PBE0-D3(BJ) on r2SCAN+rVV10 geometries predicts that the reaction S-S + H2O → S-OH + H-S of one molecule with one S-S bond in amorphous-phase GeS$_2$ (selected S–S bond, r = 2.06 Å, low TS energy, attacked S bound to 1 S and 1 Ge, leaving S bound to 1 S and 1 Ge at 100° to the bond) (remark: a learned potential made the glass; the highest of 2 saddles) has a computed HOMO–LUMO gap of the transition-state cell at Γ of 2.70 eV.

r2SCAN+rVV10 predicts that the reaction Si-H + CH3OH → Si-OCH3 + H2 of one molecule with one Si-H bond in silicon (amorphous, hydrogenated, 10 at.% H, cell formula H$_{12}$Si$_{108}$) (at a 1.5 Å bond chosen as representative, where the Si under attack has one H neighbor at 1.50 Å and three Si at 2.38, 2.39 and 2.41 Å, and the leaving H is bound to 1 Si) (remark: a learned potential made the glass) has a computed band gap at Γ of the host cell before the molecule is added of 1.17 eV, a computed reactant-state energy gap of the cell at the Gamma point (molecule alongside) of 1.17 eV, a computed HOMO–LUMO gap of the transition-state cell at Γ of 1.24 eV and a computed supercell band gap at Γ in the product state of 1.18 eV.

PBE0-D3(BJ) on r2SCAN+rVV10 geometries predicts that the reaction Al-O + H2 → Al-H + H-O of one molecule with one Al-O bond in amorphous HfAl2O5 (at one 1.82 Å bond picked as typical, with the attacked Al bonded to 5 O, and the leaving O to 3 Al at angles of 98° and 132° to the bond) (remark: a learned potential made the glass; the attacked bond doesn't fully break) has a computed HOMO–LUMO gap of the transition-state cell at Γ of 6.18 eV and a computed supercell band gap at Γ in the product state of 6.18 eV.